When Bi₂GeO₅(110) (Cmc2₁) on a TlCl(100) (Pm-3m) substrate, fit 2 is calculated with r²SCAN+rVV10, the work of separation is 0.494 J/m², the shortest distance across is 2.58 Å and the interface dipole is -0.161 eV. When TiSi₂(001) (Cmcm) on an AlWO₄(20-1) (C2/m) substrate is calculated with r²SCAN+rVV10 (remark: this method failed a lab check: work of separation), the work of separation is 1.33 J/m². When Pm-3m Sr3BiN(110) on F-43m CdS(110) is calculated with r²SCAN+rVV10 with HSE06 band edges, the valence offset (film less substrate) is 1.86 eV and the conduction offset (film less substrate) is 0.474 eV. When P-3m1 BaMg2As2(10-11) on P-3m1 Tm2O2S(01-11) is calculated with r²SCAN+rVV10 with HSE06 band edges (remark: 4f levels left out), the valence offset (film less substrate) is 1.71 eV and the conduction offset (film less substrate) is -0.846 eV.